* SiC (P-6m2, hexagonal), -0.5% uniaxial strain parallel to [11-20]: LDA energy relative to the unstrained cell 0.502 meV/atom, uniaxial stress, positive in tension -2.424 GPa
* In7N2P4As (R3m, rhombohedral), -0.75% uniaxial strain parallel to [11-20]: GFN1-xTB (tight binding) energy relative to the unstrained cell 0.318 meV/atom, uniaxial stress, positive in tension -0.447 GPa
* alpha-Bi2Se3, +2.4% strain along [11-20], no Poisson relaxation: rVV10 energy relative to the unstrained cell 4.208 meV/atom, uniaxial stress, positive in tension 1.834 GPa
* Mg2ZnCdTe4 (Pm, monoclinic), (001) plane strained biaxially by +2.4%: OFR2 energy relative to the unstrained cell 6.581 meV/atom, mean in-plane stress, positive in tension 1.517 GPa
* Al3AsSb2 (I-4m2, tetragonal), (001) plane strained biaxially by -1.2%: optB86b-vdW energy relative to the unstrained cell 2.184 meV/atom, mean in-plane stress, positive in tension -1.070 GPa
* CoPt3 (Pm-3m, cubic), strained +2.4% in shear between [110] and [001]: PET-OMat-S (machine-learned potential) energy relative to the unstrained cell 2.690 meV/atom, shear stress 2.445 GPa
* SrPd2In (P63/mmc), -0.5% uniaxial strain along [11-20]: PET-OMat-S (machine-learned potential) energy relative to the unstrained cell 0.131 meV/atom, uniaxial stress, positive in tension -0.357 GPa
* CaBiAsO6 (P312, trigonal), (11-20) plane strained biaxially by +1%: r2SCAN energy relative to the unstrained cell 1.348 meV/atom, mean in-plane stress, positive in tension 1.628 GPa
* Sc3InN4 (Pmmm), -2.4% biaxial strain in the (010) plane: SCAN+rVV10 energy relative to the unstrained cell 22.13 meV/atom, mean in-plane stress, positive in tension -12.68 GPa
* HgTe (F-43m, cubic), +2% uniaxial strain parallel to [111]: Stillinger-Weber (force field) energy relative to the unstrained cell 1.941 meV/atom, uniaxial stress, positive in tension 0.933 GPa
* ZrSn2S2Se4 (P3m1, trigonal), -2.4% uniaxial strain parallel to [0001]: rVV10 energy relative to the unstrained cell 1.616 meV/atom, uniaxial stress, positive in tension -0.868 GPa
* cristobalite-type PNO (I212121, orthorhombic), (010) plane strained biaxially by -3%: PBEsol energy relative to the unstrained cell 13.29 meV/atom, mean in-plane stress, positive in tension -5.690 GPa
* Mg3N2 (P63/mmc, hexagonal), -2.25% equibiaxial strain in (0001), other strain components zero: SG4 energy relative to the unstrained cell 13.16 meV/atom, mean in-plane stress, positive in tension -7.775 GPa
* CrMo3Ru2 (R-3m, rhombohedral), +2.4% equibiaxial strain in (11-20), other strain components zero: HSE06 energy relative to the unstrained cell 30.38 meV/atom, mean in-plane stress, positive in tension 13.39 GPa
* AlBN2 (Pmc21), +1% biaxial strain in the (001) plane, other dimensions held: CHGNet 0.3.0 (machine-learned potential) energy relative to the unstrained cell 2.492 meV/atom, mean in-plane stress, positive in tension 4.773 GPa
* Al4CO4 (Cmc21), -2% uniaxial strain along [010]: r²SCAN+D3(BJ)-ATM energy relative to the unstrained cell 2.029 meV/atom, uniaxial stress, positive in tension -2.625 GPa